Calculated properties

PBEsol gives a 5-atom Ru cluster adsorbed on Si(111) whose top Si atoms each carry one CH3 (lowest form found, unreacted with the surface) (remark: the same calculation in r2SCAN+rVV10 missed its lab check) an E_form per atom (vs. bulk metal) of 3.45 eV and an average energy per atom needed to remove all atoms of the cluster from the surface to vacuum as free atoms of 4.32 eV.
rev-vdW-DF2 predicts that a bilayer of H-WSTe (Te-W-S from the bottom) on MoSe2 in AbA AcA stacking (sites lettered from the bottom, anions in capitals, strained to a common lattice) (remark: not checked against measurements; sensitive to the choice of valence shells) has an energy relative to AbA BaB stacking of 83.45 meV per unit cell and an interlayer distance between facing atomic planes of 3.916 Å.
LDA gives erbium-doped ZrO2, monoclinic P21/c polymorph, 6.25% cation-site substitution, 1.56% of O sites vacant as compensation (clamped to the polar phase's (001) plane at -2% biaxial strain, in its own lowest orientation, one quasi-random Zr30Er2O63 cell) (remark: not checked against measurements) a pseudocubic lattice parameter, shortest axis of 4.930 Å, an intermediate pseudocubic lattice constant of 5.115 Å and a longest pseudocubic lattice constant of 5.351 Å.
ωB97X-D3(BJ) predicts that gaseous InCl2(OMe)⁻ (doublet, anion of: dichloro(methoxo)indium) has a distance between the central In atom and a coordinating Cl atom of 2.446 Å, a d(In–O) of 2.049 Å, a Cl–In–Cl angle of 106 deg, a smallest angle between In–Cl and In–O bonds at the same In atom of 105 deg and a maximum Cl-In-O angle of 106 deg.
transition-state theory on r2SCAN+rVV10 gives the reaction Cl* + H* → HCl(g) (recombinative desorption) at the two atoms of one dimer (Ge-Cl and Sn-H) on otherwise H-covered Ge(001)-2×1 (2.56 nm² cell) (remark: this method missed its lab check on barriers; the products lie above the transition state) a lg(k/s⁻¹) at 300 °C of 0.0, a lg(k/s⁻¹) at 400 °C of 2.0 and a lg(k/s⁻¹) at 500 °C of 3.4.
r2SCAN ΔSCF on r2SCAN+rVV10 geometries predicts that a Cl atom (in AlCl2; bonded to Al; Cl-Al 2.08 Å) of reacted AlCl3 (split into AlCl2 (on O) and Cl (on Mo)) on 0.5 ML O(3-fold hollow)/Mo(110)-(2×1) (coverage 0.89 per nm²) (remark: its lab check passed, but had no case like this; other products may be lower) has a Cl 2p3/2 binding energy (referenced to the Fermi level, calibrated to one measured line) of 199.16 eV.
transition-state theory on r2SCAN+rVV10 gives a B monomer on Cu(111) (remark: this method missed its lab check on barriers; only a scale, as the barrier is under 3 kT) a hopping rate per path in the easiest direction at 25 °C of 1.3e+12 s⁻¹, a hopping rate per path in the easiest direction at 100 °C of 1.8e+12 s⁻¹, a hopping rate per path in the easiest direction at 250 °C of 2.8e+12 s⁻¹ and a hopping rate per path in the easiest direction at 400 °C of 3.6e+12 s⁻¹.
r2SCAN-D4/SMD//B3LYP-D4 predicts that the acid attack by aqueous H3O⁺ that hydrolyzes the Si-N bond of the Si oxynitride model cluster Si(OSiH3)2(OH)-NHSiH3 (3 further explicit waters, etchant at 1 mol/L, associative path) (remark: this method missed its lab check; the change with temperature is unreliable; ωB97M-V's Si-N barriers are far below those from measured etch rates) has a log10 of the per-bond transition state theory rate in s⁻¹ at 80 °C in 1 M etchant of 3.8 and a log10 of the per-bond transition state theory rate in s⁻¹ at 160 °C in 1 M etchant of 3.6.
transition-state theory on PBE0-D3(BJ) predicts that the gas-phase reaction Ir(iPr-amd)(chd) + H2 → IrH(chd) + HiPr-amd (chd: 1,3-cyclohexadiene, iPr-amd: N,N'-diisopropylacetamidinato) (remark: not checked against measurements; the saddle lies below the separated products; oxidative addition wasn't searched) has a decadic logarithm of the rate per molecule (s⁻¹) at T = 200 °C with 100 Pa of the co-reactant of -5.3, a decadic logarithm of the rate per molecule (s⁻¹) at T = 300 °C with 100 Pa of the co-reactant of -2.4 and a decadic logarithm of the rate per molecule (s⁻¹) at T = 400 °C with 100 Pa of the co-reactant of -0.4.
PBEsol on r2SCAN+rVV10 geometries predicts that a free-standing (001) film of 6 cation layers cut from θ (C2/m) Al2O3 (indexed on a 11.8 × 2.9 × 5.6 Å cell, 2×1 cell, with 5 H2O taken up on each face per 34 Å² cell) (remark: not checked against measurements) has an energy with respect to the bulk α phase (corundum, R-3c) and gas-phase H2O at 0 K of -125.0 meV per cation and an energy of the crystal that it was cut from relative to the bulk α (corundum, R-3c) phase of 94.7 meV per cation.
a collision-limit estimate on ωB97M(2)//PBE0-D3(BJ) gives the gas-phase reaction CrO2(NH2)2 → CrO2(NH2) + NH2 (remark: not checked against measurements) a log10 k_∞ (s⁻¹), upper bound, 200 °C of -15.5, a log10 k_∞ (s⁻¹), upper bound, 300 °C of -9.7 and a log10 k_∞ (s⁻¹), upper bound, 400 °C of -5.6.
r2SCAN+rVV10 predicts that Gd-doped wurtzite GaN with Gd on 8.33% of cation sites ((0001) film at +3% biaxial strain, one quasi-random Ga44Gd4N48 cell, uniform polarization reversal through the layered hexagonal structure) (remark: 4f levels left out) has a transition-state cell volume normalized per cation site of 23.16 Å³, a c/a at the transition state of 1.446 and a theoretical band gap (at the transition state) of 1.80 eV.